[r2SCAN] Hf3NiPd2Al3 (P-62m): states at the Fermi level per eV per atom of its element (Hf 5d) = 0.38, states at the Fermi level per eV per atom of its element (Ni 3d) = 0.19, states at the Fermi level per eV per atom of its element (Pd 4d) = 0.12, states at the Fermi level per eV per atom of its element (Al 3p) = 0.11
[r2SCAN] BaAg₂GaGe (P4/nmm, No. 129): states at the Fermi level per eV per atom of its element (Ba 5d) = 0.57, states at the Fermi level per eV per atom of its element (Ag 4d) = 0.092, states at the Fermi level per eV per atom of its element (Ga 4s) = 0.059, states at the Fermi level per eV per atom of its element (Ga 4p) = 0.66, states at the Fermi level per eV per atom of its element (Ge 4s) = 0.033, states at the Fermi level per eV per atom of its element (Ge 4p) = 0.78
[r2SCAN] Mg₂RhPt₃Si₄ (P-4m2, No. 115): states at the Fermi level per eV per atom of its element (Rh 4d) = 0.36, states at the Fermi level per eV per atom of its element (Pt 5d) = 0.20, states at the Fermi level per eV per atom of its element (Si 3p) = 0.37
[r2SCAN] Nb3WMn8 (P3m1): states at the Fermi level per eV per atom of its element (Nb 4d) = 0.89, states at the Fermi level per eV per atom of its element (W 5d) = 0.73, states at the Fermi level per eV per atom of its element (Mn 3d) = 0.43
[r2SCAN] Y₄Sn₂Sb (I-42d, No. 122): states at the Fermi level per eV per atom of its element (Y 4d) = 0.93, states at the Fermi level per eV per atom of its element (Sn 5s) = 0.005, states at the Fermi level per eV per atom of its element (Sn 5p) = 0.089, states at the Fermi level per eV per atom of its element (Sb 5s) = 0.005, states at the Fermi level per eV per atom of its element (Sb 5p) = 0.060
[r²SCAN+U] SrLaMnTiO₆ (P2/c, No. 13): states at the Fermi level per eV per atom of its element (Sr 4d) = 0.001, states at the Fermi level per eV per atom of its element (La 5d) = 0.004, states at the Fermi level per eV per atom of its element (La 4f) = 0.002, states at the Fermi level per eV per atom of its element (Mn 3d) = 0.27, states at the Fermi level per eV per atom of its element (Ti 3d) = 0.021, states at the Fermi level per eV per atom of its element (O 2p) = 0.032
[r²SCAN+rVV10] YSc2Te4 (Cmcm): states at the Fermi level per eV per atom of its element (Y 4d) = 0.43, states at the Fermi level per eV per atom of its element (Sc 3d) = 1.40, states at the Fermi level per eV per atom of its element (Te 5s) = 0.004, states at the Fermi level per eV per atom of its element (Te 5p) = 0.059
[r2SCAN] La₁₂ScSn₃ (P4/mmm, No. 123): states at the Fermi level per eV per atom of its element (La 5d) = 1.16, states at the Fermi level per eV per atom of its element (La 4f) = 0.14, states at the Fermi level per eV per atom of its element (Sc 3d) = 0.95, states at the Fermi level per eV per atom of its element (Sn 5s) = 0.020, states at the Fermi level per eV per atom of its element (Sn 5p) = 0.39
[r2SCAN] Hf3CS3 (P21/m): states at the Fermi level per eV per atom of its element (Hf 5d) = 0.35, states at the Fermi level per eV per atom of its element (C 2p) = 0.037, states at the Fermi level per eV per atom of its element (S 3p) = 0.065
[r2SCAN] Sr₂In₁₂Ga (P4/nbm, No. 125): states at the Fermi level per eV per atom of its element (Sr 4d) = 0.20, states at the Fermi level per eV per atom of its element (In 5s) = 0.052, states at the Fermi level per eV per atom of its element (In 5p) = 0.18, states at the Fermi level per eV per atom of its element (Ga 4s) = 0.072, states at the Fermi level per eV per atom of its element (Ga 4p) = 0.24
[r2SCAN] TiTaMnRh (P4mm, No. 99): states at the Fermi level per eV per atom of its element (Ti 3d) = 0.72, states at the Fermi level per eV per atom of its element (Ta 5d) = 0.78, states at the Fermi level per eV per atom of its element (Mn 3d) = 0.41, states at the Fermi level per eV per atom of its element (Rh 4d) = 0.81
[r2SCAN] Pd2AsO6 (P42/mnm): states at the Fermi level per eV per atom of its element (Pd 4d) = 0.40, states at the Fermi level per eV per atom of its element (As 4s) = 0.052, states at the Fermi level per eV per atom of its element (As 4p) = 0.031, states at the Fermi level per eV per atom of its element (O 2p) = 0.083